Simulation summary

| crystal | space group | method | remark | m_e* [mₑ] |
|---|---|---|---|---|
| LaBaPSe | R3m | LAK | - | 0.42 |
| W2ZrS8 | P-3m1 | MS1 | doubtful | 0.81 |